Calculated properties

compound  system  method  remark  result
free pair of neutral aluminum and mercury atoms  lowest electronic state found, spin-unrestricted  scalar-relativistic r2SCAN  -  excess of α over β electrons at an interatomic distance of 1.2 Å 3; excess of α over β electrons at an interatomic distance of 1.3 Å 1; excess of α over β electrons at an interatomic distance of 1.4 Å 1; excess of α over β electrons at an interatomic distance of 1.5 Å 1; excess of α over β electrons at an interatomic distance of 1.6 Å 1; excess of α over β electrons at an interatomic distance of 1.8 Å 1
free pair of neutral manganese and iron atoms  lowest electronic state found, spin-unrestricted  scalar-relativistic Hartree-Fock  unlike r2SCAN's  excess of α over β electrons at an interatomic distance of 0.5 Å 3; excess of α over β electrons at an interatomic distance of 1.2 Å 1; excess of α over β electrons at an interatomic distance of 1.3 Å 1; excess of α over β electrons at an interatomic distance of 1.8 Å 9; excess of α over β electrons at an interatomic distance of 2 Å 3; excess of α over β electrons at an interatomic distance of 2.2 Å 11